Calculated properties

the FeSb2 (001) surface (Pnnm) (4.7-Å-thick slab) was studied in GGA-PBEsol, where its surface energy γ equals 1.04 J/m2.

Within MACE-MPA-0+D3(BJ) (machine-learned potential), a neutral Al vacancy (site 7 of 7) in InAl7P5As3 (Cm) (32-atom cell, from the pure elements) (remark: doubtful: the cell, or its vacuum, may be too small for this result) is found to have a ΔEf of 3.75 eV.

Within r²SCAN+SOC, the MoP (110) surface (I41md) (7.9-Å-thick slab) is found to have a density of states N(E) averaged over approximately EF ± 0.2 eV of 0.764 states/eV per atom.

A neutral tungsten-on-sulfur antisite defect (W(S)) (site 5 of 7) in W3MoS7Se (Pm) (24-atom supercell, referenced to the pure elements) was studied in MACE-MPA-0 (machine-learned potential) (remark: doubtful: it includes the strain energy of another functional's geometry), where its ΔEf equals 5.58 eV.

Within PBEsol+U, Gd substituting for Pb in rock-salt PbTe (Fm-3m) (1 in 16) (remark: doubtful) is found to have a cell spin magnetic moment of 7 Bohr magnetons and a max. atomic spin moment ms of 6.905 Bohr magnetons.

The (100) surface of Ag3PSe4 (Pmn21) (3.9 Å film) was studied in GGA-PBEsol, where its calculated band-gap energy equals 1.20 eV.

The (0001) surface of U2N3 (P-3m1) (11.3 Å film) was studied in GGA-PBEsol, where its density of states N(E) averaged over approximately EF ± 0.2 eV equals 1.092 states/eV per atom, its spin polarization near the Fermi level equals 82.70 % and its max. atomic spin moment ms equals 1.156 Bohr magnetons.

the rocksalt PbS (110) surface (10.4-Å-thick slab) was studied in r2SCAN meta-GGA, where its surface energy γ equals 0.53 J/m2.